DFT results

Cr8InO48Te8Y7 (P-1, triclinic)
functional: r²SCANh
crystal density: 5.63 g/cm3
energy relative to competing phases: 4 meV/atom

C2CsN3 (Pbcm, orthorhombic)
functional: r²SCAN
crystal density: 2.65 g/cm3
energy relative to competing phases: 124 meV/atom
E_coh: 5.17 eV/atom

O16P3SbY4 (P1, triclinic), NM calculation
functional: r²SCAN
crystal density: 4.78 g/cm3
E_coh: 6.11 eV/atom

trirutile NiO6Sb2
functional: r²SCAN+U+rVV10
crystal density: 6.63 g/cm3
energy relative to competing phases: -159 meV/atom

Ag2H3C6O4SCl (P21/c, monoclinic)
functional: r²SCAN+rVV10
crystal density: 3.43 g/cm3
energy relative to competing phases: 324 meV/atom
E_coh: 4.79 eV/atom

NbO2 (I41/a), no spin
functional: r²SCAN
crystal density: 5.90 g/cm3
E_coh: 6.83 eV/atom
lab value: NbO2 (tetragonal, I41/a): density = 5.9 g/cm³ (theoretical density), cohesive energy = 6.9272 eV per atom (0 K)

La7InAl7AsO24 (P1)
functional: r²SCANh
crystal density: 6.36 g/cm3
energy relative to competing phases: 83 meV/atom

HoTl (Pm-3m, cubic)
functional: r²SCAN
crystal density: 11.63 g/cm3
energy relative to competing phases: 18 meV/atom
DOS at the Fermi level: 0.71 per eV per atom

TmNiO3 (Pnma)
functional: r²SCAN
crystal density: 8.99 g/cm3
energy relative to competing phases: -42 meV/atom

LaMg6Ge2 (C2/m)
functional: r²SCAN
crystal density: 3.38 g/cm3
energy relative to competing phases: 104 meV/atom
E_coh: 2.71 eV/atom
DOS at the Fermi level: 0.33 per eV per atom

Be15GaP32Sn16 (P-4, tetragonal)
functional: r²SCAN
crystal density: 4.00 g/cm3
energy relative to competing phases: 18 meV/atom
E_coh: 3.72 eV/atom
DOS at the Fermi level: 0.10 per eV per atom

Hg2NTi4 (Fd-3m, cubic)
functional: r²SCAN+rVV10
crystal density: 9.30 g/cm3
energy relative to competing phases: 210 meV/atom
E_coh: 4.27 eV/atom
DOS at the Fermi level: 0.62 per eV per atom